product complex of the gas-phase abstraction Rh(C2H4)2(acac) + O → Rh(CH3C(O)CHC(CH2)O)(C2H4)2 + OH, triplet; acac: acetylacetonate by ωB97M-V//ωB97X-D3(BJ) (remark: not checked against measurements) -> enthalpy at 298 K relative to the separated reactants -145.0 kJ/mol
product complex of the gas-phase protolysis Ir(EtCp)(CO)2 + HI → IrI(CO)2 + EtCpH, singlet; EtCpH: 1-ethylcyclopentadiene by PBE0-D3(BJ)//ωB97X-D3(BJ) (remark: not checked against measurements) -> enthalpy at 298 K relative to the separated reactants -64.1 kJ/mol
the reactant complex of the gas-phase ligand exchange Rh(EtCp)(CO)2 + AlH3 → RhH(CO)2 + AlH2(EtCp), singlet by PW6B95-D3(BJ)//ωB97X-D3(BJ) (remark: not checked against measurements) -> enthalpy at 298 K relative to the separated reactants -74.2 kJ/mol
the product complex of the gas-phase ligand exchange WBr5 + AlCl3 → WBr4Cl + AlBrCl2, doublet by ωB97M-V//ωB97X-D3(BJ) (remark: not checked against measurements; strong spin-orbit coupling is left out) -> enthalpy at 298 K relative to the separated reactants -101.0 kJ/mol
the reactant complex of the gas-phase protolysis SiF3OH + H2O → SiF2(OH)2 + HF, singlet by PBE0-D3(BJ)//ωB97X-D3(BJ) (remark: not checked against measurements) -> enthalpy at 298 K relative to the separated reactants -30.8 kJ/mol
post-reaction complex of the gas-phase protolysis SiF4 + CH3C(O)OH → SiF3OC(CH3)(O) + HF, singlet by ωB97M-V//ωB97X-D3(BJ) (remark: not checked against measurements) -> enthalpy at 298 K relative to the separated reactants 18.7 kJ/mol
pre-reaction complex of the gas-phase protolysis Rh(CH3O)2F4 + CH3OH → Rh(CH3O)3F3 + HF, quartet by r2SCAN-D4//ωB97X-D3(BJ) (remark: not checked against measurements) -> enthalpy at 298 K relative to the separated reactants -30.1 kJ/mol
intermediate of the gas-phase oxidative addition Ir(acac) + CH4 → IrH(acac)(CH3), singlet, with both the old and the new bonds; acac: acetylacetonate by r2SCAN-D4//ωB97X-D3(BJ) (remark: not checked against measurements) -> enthalpy at 298 K relative to the separated reactants -78.9 kJ/mol
entrance-channel complex of gas-phase protonolysis, Ti(CH3CH(CH3)O)4 + N2H4 → Ti(CH3CH(CH3)O)3(NH2NH) + CH3CH(CH3)OH, singlet by PW6B95-D3(BJ)//ωB97X-D3(BJ) (remark: not checked against measurements) -> enthalpy at 298 K relative to the separated reactants -50.7 kJ/mol
the product complex of the gas-phase ligand exchange Nb((CH3)3CN)(N(CH3)2)3 + SiH2I2 → Nb((CH3)3CN)(N(CH3)2)2I + SiH2IN(CH3)2, singlet by r2SCAN-D4//ωB97X-D3(BJ) (remark: not checked against measurements) -> enthalpy at 298 K relative to the separated reactants -144.4 kJ/mol
pre-reaction complex of the gas-phase protolysis BCl2NH2 + NH3 → BCl(NH2)2 + HCl, singlet by PBE0-D3(BJ)//ωB97X-D3(BJ) (remark: not checked against measurements) -> enthalpy at 298 K relative to the separated reactants -39.7 kJ/mol
the product complex of the gas-phase ligand exchange AlH(CH3)2 + Al(N(CH3)2)3 → Al(N(CH3)2)(CH3)2 + AlH(N(CH3)2)2, singlet by r2SCAN-D4//ωB97X-D3(BJ) (remark: not checked against measurements) -> enthalpy at 298 K relative to the separated reactants -244.2 kJ/mol
reactant complex of the gas-phase protolysis Ti(N(CH3)2)2Cl2 + CH3OH → Ti(N(CH3)2)2(CH3O)Cl + HCl, singlet by ωB97M-V//ωB97X-D3(BJ) (remark: not checked against measurements) -> enthalpy at 298 K relative to the separated reactants -41.1 kJ/mol
the reactant complex of the gas-phase abstraction Pt(MeCp)(CH3)3 + Br → Pt(cyclo[C(CH2)CHCHCHCH])(CH3)3 + HBr, doublet by PBE0-D3(BJ)//ωB97X-D3(BJ) (remark: not checked against measurements) -> enthalpy at 298 K relative to the separated reactants -80.7 kJ/mol
product complex (PC) for the ligand exchange SnCl2(g) + GeH4(g) → SnHCl(g) + GeH3Cl(g), singlet by PBE0-D3(BJ)//ωB97X-D3(BJ) (remark: not checked against measurements) -> enthalpy at 298 K relative to the separated reactants 42.8 kJ/mol
product complex of the gas-phase ligand exchange Cu(dmap)2 + SiH2I2 → Cu(dmap)I + SiH2IOCH(CH2N(CH3)2)(CH3), doublet; dmap: 1-dimethylamino-2-propoxide by PW6B95-D3(BJ)//ωB97X-D3(BJ) (remark: not checked against measurements) -> enthalpy at 298 K relative to the separated reactants -162.2 kJ/mol
the reactant complex of the gas-phase protolysis RuOF4 + HN(CH3)2 → RuO(N(CH3)2)F3 + HF, singlet by PW6B95-D3(BJ)//ωB97X-D3(BJ) (remark: not checked against measurements) -> enthalpy at 298 K relative to the separated reactants -121.5 kJ/mol
reactant adduct in the vapor-phase ligand-exchange step MoBr4 + SiH2Cl2 → MoHBr3 + SiHBrCl2, triplet by PBE0-D3(BJ)//ωB97X-D3(BJ) (remark: not checked against measurements) -> enthalpy at 298 K relative to the separated reactants -10.2 kJ/mol
post-abstraction complex for Nb(CH3)3Cl2 + OH → Nb(CH2)(CH3)2Cl2 + H2O (gas phase), doublet by ωB97M-V//ωB97X-D3(BJ) (remark: not checked against measurements) -> enthalpy at 298 K relative to the separated reactants -100.1 kJ/mol
reactant complex of the gas-phase protolysis ScCp2Cl + CH3OH → Sc(CH3O)Cp2 + HCl, singlet by PBE0-D3(BJ)//ωB97X-D3(BJ) (remark: not checked against measurements) -> enthalpy at 298 K relative to the separated reactants -75.0 kJ/mol
the reactant complex of the gas-phase abstraction Hf(CH3O)4 + NH2 → Hf(CH3O)3(HCHO) + NH3, doublet by PBE0-D3(BJ)//ωB97X-D3(BJ) (remark: not checked against measurements) -> enthalpy at 298 K relative to the separated reactants -41.6 kJ/mol
the reactant complex of the gas-phase abstraction ScBr3 + GeH3 → ScBr2 + GeH3Br, doublet by ωB97M-V//ωB97X-D3(BJ) (remark: not checked against measurements) -> enthalpy at 298 K relative to the separated reactants -46.2 kJ/mol
the reactant complex of the gas-phase oxidative addition RhCl3 + H2O → RhH(OH)Cl3, singlet by r2SCAN-D4//ωB97X-D3(BJ) (remark: not checked against measurements; a ground state's spin is unsure) -> enthalpy at 298 K relative to the separated reactants -97.3 kJ/mol
intermediate in the gas-phase ligand metathesis ScBr3 + SiH2Cl2 → ScHBr2 + SiHBrCl2, singlet, with both the old and the new bonds by PBE0-D3(BJ)//ωB97X-D3(BJ) (remark: not checked against measurements) -> enthalpy at 298 K relative to the separated reactants 34.7 kJ/mol
precursor complex for gas-phase formation of W(OH)F5 by addition of WOF4 and HF, singlet by r2SCAN-D4//ωB97X-D3(BJ) (remark: not checked against measurements) -> enthalpy at 298 K relative to the separated reactants -40.4 kJ/mol
pre-reaction complex of the gas-phase protonolysis MoO2I2 + (CH3)3CNH2 → MoO2((CH3)3CNH)I + HI, singlet by r2SCAN-D4//ωB97X-D3(BJ) (remark: not checked against measurements) -> enthalpy at 298 K relative to the separated reactants -68.8 kJ/mol
the reactant complex of the gas-phase reaction HfCpCl3 + Si(OH)(OSiH3)3 → Hf(OH)Cl3 + Si(OSiH3)3(cyclo[CHCHCHCHCH]), singlet; second reactant: a molecular model of a lone silanol; surface modeled: silica by r2SCAN-D4//ωB97X-D3(BJ) (remark: not checked against measurements) -> enthalpy at 298 K relative to the separated reactants -53.5 kJ/mol
product complex (PC) for the ligand exchange PtCl2(CO)2(g) + In(CH3)3(g) → Pt(CH3)Cl(CO)2(g) + In(CH3)2Cl(g), singlet by PW6B95-D3(BJ)//ωB97X-D3(BJ) (remark: not checked against measurements) -> enthalpy at 298 K relative to the separated reactants -162.0 kJ/mol
reactant complex of the gas-phase ligand exchange MoCp2Cl2 + AlH3 → MoHCpCl2 + AlH2Cp, singlet by PW6B95-D3(BJ)//ωB97X-D3(BJ) (remark: not checked against measurements) -> enthalpy at 298 K relative to the separated reactants -115.2 kJ/mol
post-reaction adduct of the vapor-phase protonolysis Sb(N(CH3)2)3 + HI → Sb(N(CH3)2)2I + HN(CH3)2, singlet by PBE0-D3(BJ)//ωB97X-D3(BJ) (remark: not checked against measurements) -> enthalpy at 298 K relative to the separated reactants -138.6 kJ/mol
the reactant complex of the gas-phase abstraction Ir(cod)Cp + CH3 → Ir(cyclo[CH2CH2CHCHCH2CHCHCH])Cp + CH4, doublet; cod: 1,5-cyclooctadiene by PBE0-D3(BJ)//ωB97X-D3(BJ) (remark: not checked against measurements) -> enthalpy at 298 K relative to the separated reactants -7.2 kJ/mol
the reactant complex of the gas-phase oxidative addition CuCp + H2O → CuHCp(OH), singlet by PBE0-D3(BJ)//ωB97X-D3(BJ) (remark: not checked against measurements) -> enthalpy at 298 K relative to the separated reactants -78.2 kJ/mol